Formula & Symmetry & System & Method & Remark & Result \\
\hline
alpha-quartz GeO2 & - & N-N pair (N_O–N_O), charge -1, spin 1/2, about C1 symmetry, nucleus: Ge with 1 N at 1.75 Å and 3 O at 1.77 to 1.79 Å, 4.39 Å from the atom with the most spin & PBEsol on HSE06 geometries & this charge is never the stable one & ⁷³Ge quadrupolar coupling constant 51.7 MHz; atomic spin population (Voronoi partitioning) 0.014 electrons \\
indium gallium oxide (amorphous, 2 In per 1 Ga) & - & In atom (neighbours O at 2.16, 2.19, 2.24, 2.24 and 2.29 Å; H at 1.89 Å; nearest metal In at 3.29 Å; 1.89 Å from the defect) at an O vacancy holding one H (charge +1; as H on metal; the missing O was bonded to 4 In; nearest metals In at 2.0 Å, In at 2.2 Å, In at 2.3 Å, In at 2.6 Å and In at 3.6 Å) & HSE06 ΔSCF on r²SCAN geometries & not checked against measurements; a learned potential made the glass; without the cell's charged background, about 0.2 eV higher per unit of positive charge & In 3d binding energy relative to the average for indium in the defect-free film 0.08 eV \\
indium zinc oxide (amorphous, 5 In per 1 Zn) & - & In atom (bonded to 6 O at 2.12 to 2.34 Å) (the 3rd highest in coupling of 3 such), quenched, defect-free, sample ID 4 & LAK on r²SCAN geometries & such values missed their lab check, which had only other elements; a learned potential made the glass; the sign means little, as η is near 1 & ¹¹⁵In nuclear quadrupole coupling constant (C_Q) -181 MHz \\
Si-I & - & Pt-Te pair (Pt_Si–Te_Si), most stable geometry for each charge state & r²SCAN & - & relaxation volume at charge +2, Fermi level at the top of the valence band 12.0 Å³; relaxation volume in charge state +2 with the Fermi level at the conduction band minimum 6.3 Å³; dE_f/dε_∥ ((001) biaxial strain, tension positive, charge state +2, E_F = E_VBM) -92 meV/%; dE_f/dε for uniaxial stress ∥ [110] (ε > 0 in tension, q = +2, E_F = E_VBM, min. over orientations) -101 meV/%; max. dE_f/dε over orientations (uniaxial stress ∥ [110], tensile ε > 0, q = +2, E_F = E_VBM) 15 meV/% \\
adsorbate-free GaN(10-10) & - & ordered monolayer of the phosphonic acid C12H27O3P (R-PO(OH)2 → RPO3H* + H*, R = dodecyl, H* on a surface anion), surface density 4.06 molecules per nm², 2 in each cell & optB88-vdW on rev-vdW-DF2 geometries & this kind of calculation missed its lab check; such changes were mostly too negative; protons moved, so the layer isn't quite the equation's product & coating-induced vacuum level shift without band bending 0.53 eV \\
(Y, Cl) co-doped rutile TiO2 with 1 Y replacing Ti and 1 Cl replacing O in 16 formula units & - & most stable of the configurations tested, unstressed, monoclinic Cm & HSE06 on r²SCAN+rVV10 geometries & not checked against measurements; the rutile cell can't hold a distortion that may lower it & theoretical band-gap energy 3.57 eV \\
reactant complex of the gas-phase protolysis Rh(MeCp)(chd) + HCOOH → Rh(HCOO)(chd) + MeCpH & - & singlet; MeCpH: 1-methylcyclopentadiene, chd: 1,3-cyclohexadiene & PBE0-D3(BJ)//ωB97X-D3(BJ) & not checked against measurements & enthalpy change from the free reactants at 298 K -29.1 kJ mol⁻¹ \\
surface reaction Pt(CH2CHCH2)(ads) + O(ads) → Pt(CH2CHCH)(ads) + OH(ads) on Pt(111) & - & - & rev-vdW-DF2 & - & length of the breaking C-H bond in the transition state 1.38 Å; H–O distance in the transition state, forming bond 1.25 Å; imaginary frequency of the transition state (magnitude, rigid slab) 1471 1/cm; q_Bader(ads) at the TS -0.42 e; ZPE correction to the forward barrier -0.16 eV \\
wet-chemical step in which aqueous OH⁻ breaks the Si-Br bond on post-halogen-etch silicon (modeled as the cluster Si(SiH3)3-Br) & - & without additional explicit water molecules, etchant 1 mol L⁻¹, direct path (no adduct) & PBE0-D3(BJ)/SMD//B3LYP-D4 & this method missed its lab check; rough, as its top isn't a saddle; with so few waters the barrier may be far off & largest free energy barrier at 25 °C measured from the reactants or any preceding minimum 21.7 kJ mol⁻¹; common logarithm of the transition-state theory (TST) rate per bond per second in 1 molar etchant at 25 °C 9.0 \\
wurtzite AlN & P6_3mc & O-Sc pair (O_N–Sc_Al), charge 0, spin 1/2, about C1 symmetry, nucleus: Al with 4 N at 1.87 to 1.90 Å, 5.28 Å from the atom with the most spin & r²SCAN on HSE06 geometries & the isotropic part lacks core polarization & isotropic component of the aluminum-27 hyperfine interaction 31.5 MHz; axial part b of the aluminum-27 hyperfine interaction (A∥ = A_iso + 2b) 1.52 MHz \\
Si-O cleavage in Si(CF3)(OH)2-OSiH3, a model cluster for a low-k film or a monolayer of silane, by HF(aq) accompanied by H3O⁺ & - & 3 additional explicit water molecules, 1 M preassociated etchant, associative pathway & ωB97M-V/C-PCM//B3LYP-D4 & this method missed its lab check & largest free energy barrier at 25 °C measured from the reactants or any preceding minimum 48.2 kJ mol⁻¹; log10 k (Eyring, per bond, k in s⁻¹, 25 °C, 1 M preassociated etchant) 4.3 \\
a Ga vacancy near the interface of pseudomorphic Al0.5Ga0.5N on GaN(0001) & - & 6.2 Å into the GaN from interface 1, the Ga face, (0001), of GaN against Al0.5Ga0.5N, at a site bonded to 4 N & HSE06 & one site in one model & net spin magnetic moment in charge state 0 3 μB; shortest N-N distance across the vacancy in charge state 0 3.43 Å; largest local magnetic moment by Hirshfeld analysis, on N, charge state 0 0.71 μB \\
fluorinated monoclinic HfO2(001) (7.6 bridging F per nm²) after a further 0.9 replacements per nm² of O by 2 F & - & recoil ejection of HfF3 from the surface, kick along the outward normal to the entire HfF3 group with the ligands it shares with neighbours, 4 Hf–O and 3 F–Hf surface bonds, Hf 2.30 Å beneath the top atom, cell area 1.06 nm², 0 K & r²SCAN molecular dynamics & not checked against measurements; may be off, as the trajectory didn't conserve energy well; a weaker kick sends it skimming sideways, and might free it in the end; the threshold for a recoil of one of its atoms alone could be quite different & E_th for ejection of Hf as HfF3O 23.9 eV \\
RhSi & Pnma & C interstitial migration, along [100], the fastest diffusion direction & PBEsol + harmonic transition-state theory on rescaled r²SCAN geometries and vibrations & not checked against measurements & log₁₀ D (D in m²/s) at 100 °C -21.0; log₁₀ D (D in m²/s) at 400 °C -14.4; log₁₀ D (D in m²/s) at 800 °C -11.4; diffusion activation energy Q (from the slope of the Arrhenius plot at 400 °C) 1.08 eV; base-10 logarithm of the Arrhenius prefactor for diffusion in m²/s at 400 °C -6.3 \\
reaction C6H6* → cyclo[CCHCHCHCHCH]* + H* on Si-terminated tetragonal WSi2(112) precovered with 14.5 Si per nm² & - & slab cell with a surface area of 1.24 nm² & harmonic transition-state theory on r²SCAN+rVV10//rev-vdW-DF2 & the same calculation in rev-vdW-DF2 missed its lab check on clean surfaces' barriers; the search may have missed a lower arrangement of the layer & base-10 logarithm of the reactive sticking coefficient at 300 °C -3.0 \\
3C-SiC & F-43m & Ga substituting for C (Ga_C), q = +2, 3 unpaired spins & r²SCAN + T-matrix & not checked against measurements; the defect's scattering is probably a little low; a charged defect's resonance can depend on the cell's size; leaves out scattering by the defect's spin or reorientation & lowest resonance frequency of phonon scattering from scattering phase shifts, sharp and broad resonances alike 4.2 THz \\
clean Rh(111) & - & Ti atom (in I3Ti; bonded to 3 I, and to 4 Rh of the surface) of reacted TiI4 (split into I3Ti (on Rh) and I (on Rh)), adsorbate coverage of 1.01 per nm² & RPBE ΔSCF on r²SCAN+rVV10 geometries & its lab check passed, but had no case like this; its calibration, in a metal, may not carry over; other products may be lower; less sure for a transition metal in a compound & Ti 2p3/2 core-level binding energy (CLBE, Fermi-level reference, aligned to one measured peak) 454.37 eV \\
amorphous indium gallium zinc oxide with an atomic ratio of In:Ga:Zn = 1:1:4 & - & Zn atom (bonded to 4 O; 3.23 Å from the defect) at an O vacancy holding one H (charge -1; as H on metal; the missing O was bonded to 1 In and 2 Zn; nearest metals Zn at 1.6 Å, Zn at 1.8 Å, In at 1.8 Å, In at 2.8 Å and Zn at 2.8 Å) & HSE06 on r²SCAN geometries & such values missed their lab check; a learned potential made the glass; metals trap two of the electrons, and in HSE06 such forms are almost never as stable as charge +1; the sign means little, as η is near 1 & ⁶⁷Zn quadrupolar coupling constant C_Q -20.5 MHz \\
interstitial H near the interface of GeO2 on Ge(110) & - & 0.9 Å into the amorphous GeO2 from interface 2, bonded to 1 O at charge +1, bonded to 1 O at charge -1, Fermi level at the VBM of Ge, against H2 molecules & HISS & one site in one model; includes a wider rearrangement of the stack; the H stays a proton, with its electrons on the stack's own atoms; not checked against measurements & ΔH_f (q = -1) 1.18 eV \\
O vacancy near the HfO2-on-Si(001) interface after F addition to the defect & - & 6.5 Å inside the amorphous HfO2 layer from interface 1, the top (001) Si face & HSE06 & one site in one model; a lower structure may be missing; not checked against measurements & energy change on passivation, with atoms exchanged with F2 molecules and the Fermi level at the centre of the silicon band gap (negative if energy is released) -5.52 eV; defect passivation energy with HF as the reactant and 1/2 H2 as the byproduct (Fermi energy at the center of the silicon bandgap, negative if exothermic) -2.61 eV \\
isolated slab with 6 metal-atom layers built from bulk P21/c HfO2 in the (-111) orientation & - & with 2 H2O taken up on each face, doped with 1 Ti for Hf per 44 Å² cell, dopants in the middle layers & r²SCAN+rVV10 & not checked against measurements; sensitive to the arrangement of H & magnitude of the doping-induced change in the vacuum-level step 0.10 eV \\
free-standing (110) slab of nonpolar orthorhombic (Pbcn) Hf0.5Zr0.5O2 with 4 cation layers & - & indexed with a = 5.0 Å, b = 5.7 Å, c = 5.2 Å, alternating Hf/Zr layers, coverage of 2 H2O per 39 Å² surface cell on each side & r²SCAN+rVV10 & the same calculation in HSE06 missed its lab check; sensitive to the arrangement of H; the k-mesh can miss a band edge & ionization energy (IE) from the bulk VBM to the mean vacuum level of the two faces 7.40 eV \\
gaseous Co(NH2)(iPr-amd)⁺ & - & quintet, cation of: amido(N,N'-diisopropylacetamidinato)cobalt & ωB97X-D3(BJ) & a ground state's spin is unsure & shortest distance from the central cobalt atom to a ligand nitrogen atom 1.794 Å; maximum Co–N distance (central atom to ligand) 2.087 Å; minimum bond angle θ(N–Co–N) 63 deg; widest N–Co–N angle 167 deg \\
Ruddlesden-Popper Sr5Ti4O13 supercell (2 f.u.) in which Pb replaces 1 of the Sr atoms & - & sp. gr. P1, zero external stress & r²SCAN+rVV10 & not checked against measurements & mean Sr–X distance (X = bonded atom) 2.720 Å; minimum bond length around Sr 2.491 Å; effective coordination number (ECN) of strontium 10.8; largest strontium shift from the ideal position 0.05 Å; mean Pb–X distance (X = bonded atom) 2.605 Å; minimum bond length around Pb 2.444 Å \\
wet-etch step in which HF2⁻, with NH4⁺ present, breaks the Si-Si bond of Si(OH)2-Si on an edge of a ten-atom silicon cluster terminated by H (cluster model of the (100) Si face), in aqueous solution & - & 3 additional explicit water molecules, 1 M preassociated etchant, associative pathway & ωB97M-V/C-PCM//B3LYP-D4 & this method missed its lab check; the change with temperature is unreliable & log10 k (Eyring, per bond, k in s⁻¹, 80 °C, 1 M preassociated etchant) 2.6 \\
bulk InP (F-43m) in which 3.12% of the indium sites are occupied by mercury (impurity density 6.1×10²⁰ cm⁻³) & - & neutral dopants in a periodic supercell, lattice constants fixed at the undoped r2SCAN+rVV10 values, without SOC & HSE06 on r²SCAN geometries & not checked against measurements & distance of E_F below the VB edge 0.173 eV; E_CBM − E_F 1.468 eV \\
diffusion of the Ni self-interstitial along the coincidence interface of Si-terminated NiSi2(111) with N-terminated TiN(111) & - & matched at 7:12 surface cells, rotated by 10.9°, TiN strained by -2.8% and -2.8% & r²SCAN & this method missed its lab check; an idealized interface & ΔE_m ([-101]) 1.30 eV; ΔE_m ([1-21]) 1.30 eV \\
amorphous In-Ga-Zn oxide (In:Ga:Zn = 4:2:3) & - & O atom (bonded to 2 In and 1 Zn; 2.97 Å from the defect) at an O vacancy with one H 2.2 Å away (charge -1; as H on metal; the missing O was bonded to 1 In, 1 Ga and 2 Zn; the metals nearest to the vacant site are Zn at 1.4 Å, Ga at 1.5 Å, Zn at 2.0 Å, In at 2.4 Å and Zn at 3.4 Å) & HSE06 on r²SCAN geometries & such values missed their lab check; a learned potential made the glass; it may ionize in a larger cell; metals trap two of the electrons, and in HSE06 such forms are almost never as stable as charge +1 & ¹⁷O quadrupolar coupling constant C_Q 5.43 MHz \\
amorphous-phase Ga2O3 & - & Ga atom (bonded to 6 O; 3.47 Å from the defect) at an O vacancy with one H 2.9 Å away (charge -1; as H on metal; the missing O was bonded to 3 Ga; the metals nearest to the vacant site are Ga at 1.3 Å, Ga at 1.6 Å, Ga at 2.6 Å, Ga at 3.5 Å and Ga at 3.5 Å) & r²SCAN & such values missed their lab check; a learned potential made the glass; metals trap two of the electrons & gallium-71 quadrupolar coupling C_Q -7.5 MHz; electric-field-gradient (EFG) asymmetry η 0.59 \\
reaction AlH3(N(CH3)3)* → AlH3* + N(CH3)3* on Al-terminated Al3Ti(110) precovered with 15.0 F per nm² & - & slab cell with a surface area of 1.4 nm² & r²SCAN+rVV10//rev-vdW-DF2 & the same calculation in rev-vdW-DF2 missed its lab check on clean surfaces' barriers; the surface itself rearranges; the layer rearranges into a lower form than its reference; an adsorbed state may be short-lived; it may split as it lands; counts from the reactant's rearranged layer; may include a further rebuilding of the surface & intrinsic activation energy of the surface step, from the adsorbed reactant 1.50 eV \\
the reaction Ru(tmm)(CO)3* → Ru(CO)3* + tmm* on Al-terminated RuAl(100) precovered with 5.0 C2H5 per nm² & - & 1.61 nm² cell, tmm: trimethylenemethane & harmonic transition-state theory on r²SCAN+rVV10//rev-vdW-DF2 & the same calculation in rev-vdW-DF2 missed its lab check on clean surfaces' barriers; DFT didn't follow the whole path; may be too fast, as any rise to the separated fragments isn't counted & log10 of the forward rate coefficient in s⁻¹ at 200 °C -6.9; log10 of the forward rate coefficient in s⁻¹ at 300 °C -3.9; log10 of the forward rate coefficient in s⁻¹ at 400 °C -1.8; log10(s_r) at 300 °C, with s_r the reactive sticking coefficient without blocking by the layer -17.7 \\
H interstitial near the SiO2–Ge(001) interface & - & site in a-SiO2 at 0.4 Å from interface no. 2, coordinated by 1 O in the +1 state and by 1 O in the -1 state & HSE06 & one site in one model & net spin magnetic moment in charge state +1 0.00 μB; closest-neighbor bond length of the H atom, to O, charge state +1 0.968 Å; intrinsic atomic orbital charge, H atom, q = +1 0.43 e \\